{"compound": "O4SiSn", "space_group": "Cmmm", "system": "biaxial ε_∥ = +0.8% on (001) ≡ {001}_tet", "method": "HSE06@PBE", "theoretical widest gap near the Fermi level [eV]": 3.901, "theoretical gap between filled and empty levels [eV]": 3.901}